Calculated properties

| formula | space group | case | functional | remark | result |
|---|---|---|---|---|---|
| amorphous In-Ga-Zn-O (In:Ga:Zn = 3:1:1) | - | O atom (bonded to 2 In and 1 Ga; 3.20 Å from the defect) at interstitial H (charge -1; as H on metal; nearest metals In at 1.8 Å, Ga at 1.9 Å, In at 2.8 Å, In at 3.0 Å and In at 3.2 Å) | r2SCAN | not checked against measurements; a learned potential made the glass; usually not the lowest form at this charge; without the cell's charged background, about 0.2 eV higher per unit of positive charge; with the core hole its sign may differ | initial-state O 1s core-level binding energy shift relative to the O average in the defect-free film -0.11 eV; initial-state oxygen 1s core-electron binding energy minus that of the same atom without the defect 0.03 eV |
| Au(111) substrate with a pseudomorphic Ir coating | - | - | r²SCAN+rVV10 | this method missed its lab check on wetting | energy per atom to add ML 1, referenced to strain-free bulk metal (negative if wetting) 1.56 eV; incremental formation energy per atom of layer 2 vs. unstrained bulk metal 0.13 eV; incremental formation energy per atom of layer 3 vs. unstrained bulk metal 0.19 eV; energy per unit area to cover the bare substrate with one monolayer taken from the bulk metal 3.43 J/m²; binding energy per atom of the first monolayer relative to free atoms (positive = bound) 6.02 eV; energy per atom to bury the first monolayer beneath the top substrate layer -0.45 eV |
| otherwise H-saturated Si(001)(2×1) containing rebonded SB steps | - | reaction SiF4(g) → SiF3* + F* (dissociative adsorption) at two neighbouring rebonded atoms at a step's foot (bare Si and bare Si), surface cell area 4.73 nm² | transition-state theory on HSE06-D3(BJ)//r²SCAN+rVV10 | r2SCAN+rVV10 missed its lab check on barriers | log₁₀ of the rate of crossing the barrier from the gas, per free site, in s⁻¹, at p = 1 Torr and T = 400 °C 1.1; log₁₀ of the rate of crossing the barrier from the gas, per free site, in s⁻¹, at p = 1 Torr and T = 600 °C 1.4; log₁₀ of the rate of crossing the barrier from the gas, per free site, in s⁻¹, at p = 1 Torr and T = 800 °C 1.7; log₁₀ of the rate of crossing the barrier from the gas, per free site, in s⁻¹, at p = 1 Torr and T = 1000 °C 1.9 |
| amorphous In-Ga-Zn-O (In:Ga:Zn = 3:2:1) | - | O atom (neighbours Ga at 1.89 Å (which has 4 O), Zn at 2.12 Å (4 O), In at 2.12 Å (5 O), In at 2.20 Å (5 O); 2.66 Å from the defect) at interstitial H (charge 0; as H on metal; nearest metals Zn at 1.7 Å, Ga at 2.5 Å, In at 2.8 Å, Ga at 2.9 Å and In at 2.9 Å) | r2SCAN | a learned potential made the glass; this form is never the stable one in HSE06 | N_s↑ − N_s↓ in the atom's PAW sphere 0.002 electrons; p-orbital spin population in the atom's PAW sphere 0.042 electrons |
| β-Si3N4(0001) with 6.0 NH2 and 6.0 NH per nm² | - | F atom (bonded to Si of the surface; accepting an H bond from N) of reacted F2 (split into FH2N (with NH2 from the slab, with no bond to the surface) and F (on Si)), coverage 0.67 per nm² | r²SCAN on r²SCAN+rVV10 geometries | other products may be lower | Bader charge on F in the ground state -0.87 e; Q_Bader of F (final state, incl. core-hole charge) -0.05 e; increase in the adsorbate's Bader electron population with the core hole (an overestimate of the charge transfer) 0.17 |
| polar orthorhombic (space group No. 29) Hf0.5Zr0.5O2 co-substituted with La (12.5% of cation sites) and Ti (6.25% of cation sites) plus compensating O-site vacancies (3.12% of O sites) | - | σ = 0, one Hf13Zr13La4Ti2O62 SQS supercell, coherent polarization reversal with polar/spacer layer exchange | r2SCAN | the same calculation in r2SCAN+rVV10 missed its lab check; real films switch at far lower fields | E_c (intrinsic, max. path slope, forward) 12.2 MV/cm; E_c (intrinsic, max. path slope, backward) 1.8 MV/cm |
| monoclinic HfO2 | P2_1/c, monoclinic | H-F pair (H_i–F_O), charge -1, spin 1/2, on the O site with 3 Hf at a mean 2.08 Å, about C1 symmetry, nucleus: Hf with 7 O at 2.05 to 2.26 Å, 3.41 Å from the atom with the most spin | DD-PBE0 on HSE06 geometries | hardly checked against measurements for such a metal; this charge is never the stable one; the orbital term is left out, and may be large; the isotropic part lacks core polarization | isotropic hyperfine coupling constant of ¹⁷⁷Hf 26.1 MHz; axial hyperfine constant b of hafnium-177 with A∥ = a + 2b -0.58 MHz |
| the gas-phase ion-pair formation e⁻ + SnBr3I → SnBr2I⁺ + Br⁻ + e⁻ | - | - | PBE0-D3(BJ)//ωB97X-D3(BJ) | not checked against measurements | thermochemical onset at 0 K 7.68 eV |
| gas-phase reaction SrCp2 + HF → SrCpF + CpH | - | - | transition-state theory on ωB97M-V//PBE0-D3(BJ) | not checked against measurements; the saddle lies below the separated products; the reactants first form a complex; the barrier from the reactants' complex may be much higher | log10 of the rate per molecule in s⁻¹ at a co-reactant partial pressure of 100 Pa and 200 °C 6.9; log10 of the rate per molecule in s⁻¹ at a co-reactant partial pressure of 100 Pa and 300 °C 6.2; log10 of the rate per molecule in s⁻¹ at a co-reactant partial pressure of 100 Pa and 400 °C 5.8 |
| CH4 adsorbed on Si-terminated CoSi2(111) | - | - | optB88-vdW//rev-vdW-DF2 | the same calculation in rev-vdW-DF2 missed its lab check | adsorbate binding energy (negative = attractive) -0.16 eV |
| CH3/(2×2)-O/Ir(111) with a quarter monolayer of fcc-site O | - | non-dissociative adsorption, θ = 0.98 nm⁻² | rev-vdW-DF2 | not checked against measurements | electronic adsorption energy ΔE_ads, exothermic negative -2.33 eV |
| zinc blende ZnTe | - | C-on-Te substitution (CTe), Δμ_i = 0 for all elements, relative to the elemental phases | rev-vdW-DF2 with HSE06 band edges | not checked against measurements | midgap formation energy 3.34 eV; q minimizing the formation energy E_f(q) at E_F = E_g/2 above the VBM -2 e |
| reaction SiCl4* → SiCl3* + Cl* on Si-terminated tetragonal MoSi2(112) precovered with 3.2 CH per nm² | - | 1.24 nm² surface supercell | rev-vdW-DF2 | this method missed its lab check on clean surfaces' barriers; the saddle is mainly another motion than the bond's breaking | E_a from the adsorbed reactant 0.36 eV; reverse barrier height, E_b,rev, from products at infinite separation on the surface 2.19 eV; transition-state energy relative to the gas-phase reactant -0.10 eV; ΔE_a,app (covered − clean), with gas-phase reference states -0.51 eV |
| O interstitial near the amorphous Al2O3/bixbyite In2O3(001) interface | - | at a depth of 1.9 Å in amorphous Al2O3 from interface 2, bonded to 2 Al + 1 In for q = +2 and to 4 Al for q = -2 | HISS | one site in one model; the glass itself may hold the carrier; the defect moves or rebonds away from this site; its depth differs with its charge; a lower state of another sort isn't counted; the same calculation in HSE06 missed its lab check | +2/+1 ionization level above the VBM of bixbyite In2O3 0.87 eV |
| amorphous SiO2 with 4.1 OH per nm² | - | reaction Mo(CO)6 → Mo(CO)5* + CO at a full inhibitor layer of butyl(dimethylamino)dimethylsilane (bound by SiMe2(nBu)(NMe2) + H* → SiC6H15* + C2H7N; 2.1 per nm²), 1.45 nm² cell, gas at 10 Pa | transition-state theory on r²SCAN+rVV10 | not checked against measurements; one patch of a glass that a learned potential made; the slab has a lower form; with estimated vibrations | Arrhenius activation energy for reaction from the adsorbed state (250 °C) 1.66 eV; log10 A (s⁻¹), reaction from the adsorbed state, 250 °C 12.1; log10 of the rate constant from the adsorbed state in s⁻¹ at 250 °C -3.9; log10 of the reverse rate constant in s⁻¹ at 250 °C 8.4; log10 of the fraction of impinging molecules that react at 250 °C -17.0 |
| non-crystalline sp² BN | - | one HF molecule, most stable site in a single supercell, center 2.72 Å from the nearest unperturbed host atom, shortest guest–host distance d(H–N) = 1.74 Å | rev-vdW-DF2 on r²SCAN+rVV10 geometries | not checked against measurements; the glass is a bond-switching model; for the intact gas, which may also react with the glass | ΔE_sol (free gas → dissolved state, negative if exothermic) -0.73 eV |
| gaseous SiF(NMe2)3⁺ | - | doublet, cation of: tris(dimethylamino)fluorosilane | ωB97X-D3(BJ) | - | silicon–fluorine distance 1.585 Å; min. Si-N distance (centre to ligand) 1.662 Å; longest Si–N distance from the central atom to a ligand 1.735 Å; smallest ∠(F–Si–N) 106 °; widest angle at silicon between Si–F and Si–N bonds 119 °; smallest N–Si–N bond angle 98 ° |
| amorphous In-Ga oxide (In:Ga = 2:1) | - | In atom (bonded to 6 O at 2.10 to 2.43 Å) (the lower in coupling of 2 such), defect-free, quenched sample 1 | LAK on r²SCAN geometries | such values missed their lab check, which had only other elements; a learned potential made the glass | C_Q (e²qQ/h) of ¹¹⁵In -262 MHz |
| gas-phase reaction GeCl3(StBu) → GeCl3(SH) + Me2C=CH2 | - | - | ωB97M(2)//PBE0-D3(BJ) | not checked against measurements | reaction enthalpy at 298 K 86.0 kJ/mol |
| clean RuAl(110) | - | surface Al atom (bonded to 6 Ru and 3 Al, and to S of the adsorbate; level with the adsorbate-free surface's top heavy atom) beside reacted H2S (split into S (on Al and Ru) and 2 × H (on Ru)), adsorbate coverage of 1.00 per nm² | r²SCAN ΔSCF on r²SCAN+rVV10 geometries | its lab check passed, but had no case like this; other products may be lower | Al 2p3/2 CLS relative to the substrate component 0.53 eV; Al 2p3/2 core-level shift excluding final-state screening, relative to the same line of the substrate 0.64 eV; ΔBE_final(Al 2p3/2) vs. substrate peak -0.11 eV |
| the gas-phase reaction Si(CH3)3(NHSi(CH3)3) + C6H5OH → Si(CH3)3(OC6H5) + Si(CH3)3(NH2) | - | second reactant: a molecular model of a phenolic hydroxyl; surface modeled: an oxidised carbon mask, or a resist | ωB97X-D3(BJ) | - | ΔS_rxn at 298 K and 1 bar 7.3 J/(mol K); ΔZPE_rxn -1.4 kJ/mol |
| the reaction CCHCHCHCO* → CCHCHCHC* + O* on Ni(111) | - | - | harmonic transition-state theory on optB88-vdW//rev-vdW-DF2 | the same calculation in rev-vdW-DF2 missed its lab check on barriers | log10 of the rate constant of the forward reaction in s⁻¹ at 200 °C 5.5; log10 of the rate constant of the forward reaction in s⁻¹ at 300 °C 6.9; log10 of the rate constant of the forward reaction in s⁻¹ at 400 °C 7.9; log10 of the backward rate constant in site⁻¹ s⁻¹ at 300 °C and unit coverages 0.3 |
| gas-phase dissociative electron attachment e⁻ + chd → C6H7 (SMILES [CH]1C=CC=CC1) + H⁻ | - | parent molecule: 1,3-cyclohexadiene | ωB97M-V//ωB97X-D3(BJ) | not checked against measurements | thermochemical onset at 0 K 2.39 eV |
| bare Ru(0001) versus methylated amorphous SiO2 (a model of SiOCH), with 2.8 Si-CH3 and 1.4 OH per nm² | - | initial uptake of bis(ethylcyclopentadienyl)ruthenium after the inhibitor 3-hexyne (100 Pa; a layer with a one-molecule gap in each cell wherever it stays), precursor at 10 Pa | transition-state theory on rev-vdW-DF2//r²SCAN+rVV10 (no better than guessing on published processes) | this method missed its lab check on sticking probabilities; first steps on ideal surfaces, not a film's selectivity; one patch of a glass that a learned potential made; the limits are for a further step that takes 1 s or no time; the slab may have a lower form; this approach missed its lab check on selectivity; uptake on Ru(0001) is rough; uptake on SiOCH may be too high | lower limit of log_10[R_uptake(Ru(0001))/R_uptake(SiOCH)] at 150 °C 11.9; upper limit of log10 of the uptake rate on Ru(0001) over that on SiOCH at 150 °C 14.8 |